First-principles data

formula & symmetry & system & theory & remark & lattice thermal conductivity at room temperature for a defect concentration of 1 × 10¹⁷ cm⁻³ [W m⁻¹ K⁻¹] & lattice thermal conductivity κL (300 K, 1e18 defects/cm³) [W m⁻¹ K⁻¹] & lattice thermal conductivity κl (300 K, 1e19 defects/cm³) [W m⁻¹ K⁻¹] & lattice thermal conductivity κL (300 K, 1e20 defects/cm³) [W m⁻¹ K⁻¹] & 300 K lattice thermal conductivity at a defect density of 1E21 cm-3 [W m⁻¹ K⁻¹] \\
\hline
bixbyite In₂O₃ & No. 206 & In-site Mo, C2-symmetric In site, charge +3, no free-carrier scattering & PBEsol (partly with r²SCAN force constants) + T-matrix and Boltzmann transport & the same calculation in r2SCAN missed its lab check on dopants that give free carriers; the defect's scattering is probably a little low & 12.8 & 12.8 & 12.4 & 10.3 & 5.90 \\